Crystal & Space group & System & Theory & Result & measured \\
\hline
Al4CO4 & Cmc21 & +4.5% shear strain between [010] and [100] & LAK & strong optical absorption onset E$_{onset}$ at 10 μm⁻¹ 5.765 eV; reflectivity at 589 nm 7.885 %; refractive index at 589 nm 1.781; Im(ñ) at 589 nm 0.000; refractive index at 193 nm 2.217; Im(ñ) at 193 nm 0.302 & unstrained Al4CO4 (orthorhombic): refractive index 1.985 (at 589 nm, least principal value) \\
LaTaN$_2$O & Fmmm & started as Fmmm & HSE06 & strong optical absorption onset E$_{onset}$ at 10 μm⁻¹ 2.447 eV; reflectivity at 589 nm 25.88 %; refractive index at 589 nm 3.003; Im(ñ) at 589 nm 0.427; refractive index at 193 nm 2.229; Im(ñ) at 193 nm 1.306 & - \\
zirconium platinum sulfide (Zr$_2$PtS$_6$) & P$\bar{3}$1m & +1% biaxial strain in the (0001) plane & M06-2X & strong optical absorption onset E$_{onset}$ at 10 μm⁻¹ 4.638 eV; reflectivity at 589 nm 20.12 %; refractive index at 589 nm 2.627; Im(ñ) at 589 nm 0.000; refractive index at 193 nm 2.325; Im(ñ) at 193 nm 1.622 & - \\
lithium orthotantalate & I$\bar{4}$3m & - & GW (G0W0@r2SCAN) & strong optical absorption onset E$_{onset}$ at 10 μm⁻¹ 7.462 eV; reflectivity at 589 nm 9.065 %; refractive index at 589 nm 1.861; Im(ñ) at 589 nm 0.000; refractive index at 193 nm 2.211; Im(ñ) at 193 nm 0.000 & - \\
orthorhombic silver aluminate & - & - & PBEsol & strong optical absorption onset E$_{onset}$ at 10 μm⁻¹ 3.486 eV; reflectivity at 589 nm 13.40 %; refractive index at 589 nm 2.135; Im(ñ) at 589 nm 0.182; refractive index at 193 nm 2.026; Im(ñ) at 193 nm 0.886 & - \\
CdPbSeTe & P4/nmm & at 3 GPa & r2SCAN & strong optical absorption onset E$_{onset}$ at 10 μm⁻¹ 1.485 eV; refractive index at 193 nm 1.356; Im(ñ) at 193 nm 1.744 & - \\
In$_2$Al$_6$Sb$_5$As$_3$ & P3m1 & -0.5% biaxial strain in the (0001) plane & HSE06 & strong optical absorption onset E$_{onset}$ at 10 μm⁻¹ 2.721 eV; reflectivity at 589 nm 32.02 %; refractive index at 589 nm 3.599; Im(ñ) at 589 nm 0.161; refractive index at 193 nm 1.141; Im(ñ) at 193 nm 2.492 & - \\
PdGeTe$_3$ & C2/m & - & SCAN & strong optical absorption onset E$_{onset}$ at 10 μm⁻¹ 1.303 eV; reflectivity at 589 nm 48.13 %; refractive index at 589 nm 3.635; Im(ñ) at 589 nm 2.559; refractive index at 193 nm 1.531; Im(ñ) at 193 nm 1.999 & - \\